DFT results

formula & space group & functional & volume per atom [A^3/atom] \\
\hline
Al5NAs4 & Imm2, orthorhombic & PBEsol & 19.7 \\